First-principles data

According to HSE06 on r2SCAN geometries, an H atom (neighbours Ga at 1.63 Å (which has 4 O), Zn at 1.80 Å (3 O); nearest O at 2.34 and 2.42 Å) at interstitial H (charge -1; as H on metal; nearest metals Ga at 1.6 Å, Zn at 1.8 Å, Ga at 2.8 Å, Ga at 2.9 Å and Ga at 3.0 Å) in amorphous In-Ga-Zn oxide (In:Ga:Zn = 1:4:1) (remark: such values missed their lab check, which had only other elements; a learned potential made the glass; usually not the lowest form at this charge) has a ²H C_Q of 0.073 MHz and an asymmetry parameter of the nuclear quadrupole interaction of 0.19.
According to HSE06 on r2SCAN geometries, an H atom (neighbours In at 1.83 Å (which has 5 O), In at 2.10 Å (5 O); nearest O at 2.49 and 2.59 Å) at an O vacancy holding two H (charge 0; as two H on metals; the missing O was bonded to 1 In and 2 Ga; nearest metals Ga at 1.8 Å, In at 2.2 Å, Ga at 2.4 Å, Ga at 3.4 Å and Ga at 3.8 Å) in amorphous oxide with a metal composition of In:Ga:Zn = 2:3:1 (remark: such values missed their lab check, which had only other elements; a learned potential made the glass) has a ²H C_Q of 0.038 MHz and an asymmetry parameter of the nuclear quadrupole interaction of 0.67.
At the LAK on r2SCAN geometries level, an H atom (neighbours In at 1.89 Å (which has 4 O), In at 2.15 Å (5 O), In at 2.32 Å (5 O), In at 2.44 Å (5 O); nearest O at 2.56 and 2.60 Å) at an O vacancy holding one H (charge +1; as H on metal; the missing O was bonded to 4 In; nearest metals In at 2.0 Å, In at 2.2 Å, In at 2.2 Å, In at 2.3 Å and Ga at 3.3 Å) in amorphous In-Ga-Zn oxide (In:Ga:Zn = 3:2:1) (remark: such values missed their lab check, which had only other elements; a learned potential made the glass) shows a ²H C_Q of 0.038 MHz and an asymmetry parameter of the nuclear quadrupole interaction of 0.24.
At the r2SCAN level, an H atom (of a hydroxyl; nearest O at 0.972 and 2.22 Å; its O has Zn at 1.93 Å (which has 4 O), In at 2.06 Å (5 O)) at interstitial H (charge -1; as a hydroxyl; nearest metals In at 2.5 Å, Zn at 2.7 Å, Zn at 2.7 Å, In at 3.6 Å and Ga at 3.6 Å) in a-InGaZnO4 (low density, 4.75 g/cc) (remark: such values missed their lab check, which had only other elements; a learned potential made the glass; metals trap two of the electrons, and in HSE06 such forms are almost never as stable as charge +1) shows a ²H C_Q of 0.275 MHz and an asymmetry parameter of the nuclear quadrupole interaction of 0.05.
At the HSE06 on r2SCAN geometries level, an H atom (neighbours In at 1.83 Å (which has 5 O); nearest O at 2.46 and 2.52 Å) at interstitial H (charge -1; as H on metal; nearest metals In at 1.8 Å, Ga at 2.2 Å, Zn at 2.6 Å, Zn at 2.7 Å and Ga at 2.9 Å) in amorphous oxide with a metal composition of In:Ga:Zn = 5:1:6 (remark: such values missed their lab check, which had only other elements; a learned potential made the glass; usually not the lowest form at this charge) shows a ²H C_Q of 0.039 MHz and an asymmetry parameter of the nuclear quadrupole interaction of 0.25.
According to LAK on r2SCAN geometries, an H atom (of a hydroxyl; nearest O at 0.986 and 1.61 Å; its O has Zn at 1.88 Å (which has 4 O), Zn at 1.98 Å (4 O)) at interstitial H (charge -1; as a hydroxyl; nearest metals Zn at 2.2 Å, Zn at 2.4 Å, Ga at 2.5 Å, Ga at 3.0 Å and Ga at 3.0 Å) in amorphous gallium zinc oxide with an atomic Ga:Zn ratio of 1:1 (remark: such values missed their lab check, which had only other elements; a learned potential made the glass; metals trap two of the electrons; includes a lasting rearrangement of the glass) has a ²H C_Q of 0.217 MHz and an asymmetry parameter of the nuclear quadrupole interaction of 0.10.
According to LAK on r2SCAN geometries, an H atom (neighbours Zn at 1.64 Å (which has 3 O), Zn at 1.75 Å (3 O); nearest O at 2.58 and 2.74 Å) at interstitial H (charge -1; as H on metal; nearest metals Zn at 1.6 Å, Zn at 1.8 Å, Zn at 2.9 Å, In at 2.9 Å and In at 3.1 Å) in amorphous indium zinc oxide with an atomic In:Zn ratio of 2:1 (remark: such values missed their lab check, which had only other elements; a learned potential made the glass; usually not the lowest form at this charge) has a ²H C_Q of 0.066 MHz and an asymmetry parameter of the nuclear quadrupole interaction of 0.27.
According to LAK on r2SCAN geometries, an H atom (neighbours In at 1.77 Å (which has 5 O), In at 2.28 Å (6 O); nearest O at 2.25 and 2.55 Å) at an O vacancy holding two H (charge 0; as two H on metals; the missing O was bonded to 2 In and 1 Zn; nearest metals Zn at 1.9 Å, In at 2.2 Å, In at 2.4 Å, Zn at 3.2 Å and In at 3.4 Å) in amorphous In-Zn oxide (In:Zn = 5:1) (remark: such values missed their lab check, which had only other elements; a learned potential made the glass; the structure isn't a minimum in HSE06) has a ²H C_Q of 0.048 MHz and an asymmetry parameter of the nuclear quadrupole interaction of 0.40.
According to LAK on r2SCAN geometries, an H atom (of a hydroxyl; nearest O at 0.992 and 1.70 Å; its O has Ga at 1.96 Å (which has 5 O), Ga at 2.05 Å (6 O), Ga at 2.14 Å (5 O)) at interstitial H (charge +1; as a hydroxyl; nearest metals Ga at 2.4 Å, Ga at 2.4 Å, Ga at 2.5 Å, Ga at 2.5 Å and Ga at 2.6 Å) in amorphous-phase Ga2O3 (remark: such values missed their lab check, which had only other elements; a learned potential made the glass) has a ²H C_Q of 0.204 MHz and an asymmetry parameter of the nuclear quadrupole interaction of 0.04.
At the r2SCAN level, an H atom (neighbours In at 1.95 Å (which has 5 O), In at 1.98 Å (5 O); nearest O at 2.59 and 2.63 Å) at an O vacancy holding one H (charge +1; as H on metal; the missing O was bonded to 3 In and 1 Zn; nearest metals In at 2.0 Å, In at 2.1 Å, Zn at 2.5 Å, In at 2.6 Å and Zn at 3.2 Å) in amorphous oxide with a metal composition of In:Ga:Zn = 2:1:3 (remark: such values missed their lab check, which had only other elements; a learned potential made the glass) shows a ²H C_Q of 0.055 MHz and an asymmetry parameter of the nuclear quadrupole interaction of 0.07.
At the r2SCAN level, an H atom (neighbours Ga at 1.54 Å (which has 3 O); nearest O at 2.56 and 2.71 Å) at interstitial H (charge -1; as H on metal; nearest metals Ga at 1.5 Å, Ga at 2.7 Å, Ga at 2.8 Å, Ga at 3.2 Å and Zn at 3.4 Å) in amorphous gallium zinc oxide with an atomic Ga:Zn ratio of 5:1 (remark: such values missed their lab check, which had only other elements; a learned potential made the glass; usually not the lowest form at this charge) shows a ²H C_Q of 0.079 MHz and an asymmetry parameter of the nuclear quadrupole interaction of 0.02.
According to LAK on r2SCAN geometries, an H atom (neighbours In at 1.89 Å (which has 5 O), In at 2.29 Å (5 O); nearest O at 2.45 and 2.60 Å) at interstitial H (charge -1; as H on metal; nearest metals In at 1.9 Å, In at 2.3 Å, Ga at 3.0 Å, Ga at 3.1 Å and In at 3.2 Å) in amorphous indium gallium oxide with an atomic In:Ga ratio of 2:1 (remark: such values missed their lab check, which had only other elements; a learned potential made the glass; usually not the lowest form at this charge) has a ²H C_Q of 0.047 MHz and an asymmetry parameter of the nuclear quadrupole interaction of 0.12.
At the r2SCAN level, an H atom (neighbours Zn at 1.64 Å (which has 3 O), In at 2.07 Å (4 O); nearest O at 2.56 and 2.57 Å) at interstitial H (charge -1; as H on metal; nearest metals Zn at 1.6 Å, In at 2.1 Å, In at 2.6 Å, In at 3.0 Å and In at 3.4 Å) in amorphous oxide with a metal composition of In:Ga:Zn = 2:1:2 (remark: such values missed their lab check, which had only other elements; a learned potential made the glass; usually not the lowest form at this charge) shows a ²H C_Q of 0.038 MHz and an asymmetry parameter of the nuclear quadrupole interaction of 0.73.
At the HSE06 on r2SCAN geometries level, an H atom (neighbours Zn at 1.63 Å (which has 3 O), Zn at 1.67 Å (3 O); nearest O at 2.41 and 2.61 Å) at interstitial H (charge -1; as H on metal; nearest metals Zn at 1.6 Å, Zn at 1.7 Å, Zn at 2.8 Å, Ga at 3.0 Å and Zn at 3.1 Å) in amorphous gallium zinc oxide with an atomic Ga:Zn ratio of 2:1 (remark: such values missed their lab check, which had only other elements; a learned potential made the glass; usually not the lowest form at this charge) shows a ²H C_Q of 0.080 MHz and an asymmetry parameter of the nuclear quadrupole interaction of 0.28.
At the HSE06 on r2SCAN geometries level, an H atom (of a hydroxyl; nearest O at 0.984 and 1.83 Å; its O has Ga at 1.89 Å (which has 5 O), Ga at 1.94 Å (4 O)) at an O vacancy holding two H (charge +2; as one H on metal and a hydroxyl; the missing O was bonded to 3 Ga; nearest metals Ga at 2.0 Å, Ga at 2.1 Å, Ga at 2.3 Å, Ga at 2.8 Å and Ga at 3.1 Å) in amorphous In-Ga oxide (In:Ga = 1:2) (remark: such values missed their lab check, which had only other elements; a learned potential made the glass) shows a ²H C_Q of 0.236 MHz and an asymmetry parameter of the nuclear quadrupole interaction of 0.10.
According to HSE06 on r2SCAN geometries, an H atom (neighbours Ga at 1.63 Å (which has 3 O), Zn at 1.80 Å (3 O); nearest O at 2.83 and 2.89 Å) at an O vacancy holding two H (charge +2; as one H on metal and a hydroxyl; the missing O was bonded to 1 In, 1 Ga and 2 Zn; nearest metals Ga at 1.9 Å, Zn at 2.0 Å, In at 2.6 Å, Ga at 3.3 Å and Zn at 3.5 Å) in amorphous oxide with a metal composition of In:Ga:Zn = 1:1:4 (remark: such values missed their lab check, which had only other elements; a learned potential made the glass; the structure isn't a minimum in HSE06) has a ²H C_Q of 0.064 MHz and an asymmetry parameter of the nuclear quadrupole interaction of 0.46.
According to HSE06 on r2SCAN geometries, an H atom (neighbours In at 1.73 Å (which has 4 O), In at 2.01 Å (5 O); nearest O at 2.28 and 2.46 Å) at interstitial H (charge -1; as H on metal; nearest metals In at 1.7 Å, In at 2.0 Å, In at 3.0 Å, In at 3.3 Å and In at 3.4 Å) in amorphous indium gallium oxide with an atomic In:Ga ratio of 3:1 (remark: such values missed their lab check, which had only other elements; a learned potential made the glass; usually not the lowest form at this charge) has a ²H C_Q of 0.084 MHz and an asymmetry parameter of the nuclear quadrupole interaction of 0.05.
According to LAK on r2SCAN geometries, an H atom (of a hydroxyl; nearest O at 1.006 and 1.64 Å; its O has Zn at 1.97 Å (which has 4 O), Zn at 2.13 Å (4 O), In at 2.30 Å (5 O)) at interstitial H (charge -1; as a hydroxyl; nearest metals Zn at 2.3 Å, Zn at 2.3 Å, Zn at 2.5 Å, Zn at 2.5 Å and In at 2.6 Å) in amorphous indium zinc oxide with an atomic In:Zn ratio of 1:5 (remark: such values missed their lab check, which had only other elements; a learned potential made the glass; it may ionize in a larger cell; metals trap two of the electrons, and in HSE06 such forms are almost never as stable as charge +1) has a ²H C_Q of 0.172 MHz and an asymmetry parameter of the nuclear quadrupole interaction of 0.06.
According to HSE06 on r2SCAN geometries, an H atom (neighbours Zn at 1.69 Å (which has 3 O), Zn at 1.72 Å (2 O); nearest O at 2.60 and 2.63 Å) at an O vacancy holding one H (charge -1; as H on metal; the missing O was bonded to 1 Ga and 3 Zn; nearest metals Zn at 1.5 Å, Ga at 1.7 Å, Zn at 2.0 Å, Zn at 2.3 Å and Ga at 3.5 Å) in amorphous oxide with a metal composition of In:Ga:Zn = 1:3:6 (remark: such values missed their lab check, which had only other elements; a learned potential made the glass; metals trap two of the electrons, and in HSE06 such forms are almost never as stable as charge +1) has a ²H C_Q of 0.055 MHz and an asymmetry parameter of the nuclear quadrupole interaction of 0.36.
According to LAK on r2SCAN geometries, an H atom (of a hydroxyl; nearest O at 0.986 and 1.68 Å; its O has Zn at 1.93 Å (which has 4 O), In at 2.27 Å (7 O), Zn at 2.36 Å (5 O)) at interstitial H (charge -1; as a hydroxyl; nearest metals Zn at 2.2 Å, Zn at 2.4 Å, Zn at 2.5 Å, In at 2.7 Å and In at 2.7 Å) in amorphous In-Zn oxide (In:Zn = 1:2) (remark: such values missed their lab check, which had only other elements; a learned potential made the glass; metals trap two of the electrons, and in HSE06 such forms are almost never as stable as charge +1; includes a lasting rearrangement of the glass) has a ²H C_Q of 0.218 MHz and an asymmetry parameter of the nuclear quadrupole interaction of 0.03.
At the r2SCAN level, an H atom (neighbours Ga at 1.70 Å (which has 4 O), In at 1.86 Å (5 O); nearest O at 2.41 and 2.48 Å; H at 1.90 Å) at an O vacancy holding two H (charge 0; as two H on metals; the missing O was bonded to 2 In, 1 Ga and 1 Zn; nearest metals Zn at 2.1 Å, In at 2.2 Å, Ga at 2.3 Å, In at 2.4 Å and In at 3.3 Å) in amorphous oxide with a metal composition of In:Ga:Zn = 1:2:1 (remark: such values missed their lab check, which had only other elements; a learned potential made the glass) shows a ²H C_Q of 0.059 MHz and an asymmetry parameter of the nuclear quadrupole interaction of 0.53.
According to LAK on r2SCAN geometries, an H atom (of a hydroxyl; nearest O at 0.978 and 2.08 Å; its O has In at 2.12 Å (which has 6 O), In at 2.25 Å (5 O), In at 2.61 Å (6 O); H at 1.77 Å) at an O vacancy holding two H (charge +2; as one H on metal and a hydroxyl; the missing O was bonded to 1 In and 2 Ga; nearest metals Ga at 1.9 Å, Ga at 2.2 Å, In at 2.8 Å, In at 3.4 Å and In at 3.5 Å) in amorphous oxide with a metal composition of In:Ga:Zn = 3:1:1 (remark: such values missed their lab check, which had only other elements; a learned potential made the glass) has a ²H C_Q of 0.258 MHz and an asymmetry parameter of the nuclear quadrupole interaction of 0.02.
According to LAK on r2SCAN geometries, an H atom (neighbours Ga at 1.72 Å (which has 3 O), In at 1.96 Å (5 O); nearest O at 2.59 and 2.69 Å) at an O vacancy holding one H (charge -1; as H on metal; the missing O was bonded to 1 In and 2 Ga; nearest metals In at 1.9 Å, Ga at 2.0 Å, Ga at 2.8 Å, Ga at 3.5 Å and Ga at 3.6 Å) in amorphous indium gallium oxide with an atomic In:Ga ratio of 1:5 (remark: such values missed their lab check, which had only other elements; a learned potential made the glass; it may ionize in a larger cell; metals trap two of the electrons, and in HSE06 such forms are almost never as stable as charge +1) has a ²H C_Q of 0.072 MHz and an asymmetry parameter of the nuclear quadrupole interaction of 0.09.
At the r2SCAN level, an H atom (neighbours Zn at 1.58 Å (which has 3 O), Ga at 1.72 Å (4 O); nearest O at 2.54 and 2.57 Å) at an O vacancy holding one H (charge -1; as H on metal; the missing O was bonded to 1 In, 1 Ga and 2 Zn; nearest metals In at 1.7 Å, Zn at 2.1 Å, Zn at 2.2 Å, Ga at 2.6 Å and Ga at 3.5 Å) in amorphous oxide with a metal composition of In:Ga:Zn = 1:1:2 (remark: such values missed their lab check, which had only other elements; a learned potential made the glass; metals trap two of the electrons, and in HSE06 such forms are almost never as stable as charge +1) shows a ²H C_Q of 0.098 MHz and an asymmetry parameter of the nuclear quadrupole interaction of 0.15.
At the LAK on r2SCAN geometries level, an H atom (neighbours Ga at 1.56 Å (which has 3 O), Zn at 1.96 Å (4 O), Zn at 2.07 Å (5 O); nearest O at 2.53 and 2.56 Å) at an O vacancy holding two H (charge +2; as one H on metal and a hydroxyl; the missing O was bonded to 2 Ga and 2 Zn; nearest metals Zn at 1.5 Å, Ga at 1.9 Å, Zn at 2.2 Å, Ga at 2.3 Å and Ga at 3.3 Å) in amorphous oxide with a metal composition of In:Ga:Zn = 1:3:2 (remark: such values missed their lab check, which had only other elements; a learned potential made the glass) shows a ²H C_Q of 0.084 MHz and an asymmetry parameter of the nuclear quadrupole interaction of 0.29.
According to HSE06 on r2SCAN geometries, an H atom (neighbours Zn at 1.85 Å (which has 3 O), Zn at 1.88 Å (3 O), In at 2.04 Å (5 O); nearest O at 2.93 and 2.98 Å) at an O vacancy holding one H (charge +1; as H on metal; the missing O was bonded to 1 In and 2 Zn; nearest metals Zn at 1.9 Å, Zn at 2.0 Å, In at 2.1 Å, In at 3.3 Å and Ga at 3.4 Å) in amorphous In-Ga-Zn oxide (In:Ga:Zn = 3:1:2) (remark: such values missed their lab check, which had only other elements; a learned potential made the glass) has a ²H C_Q of -0.032 MHz and an asymmetry parameter of the nuclear quadrupole interaction of 0.47.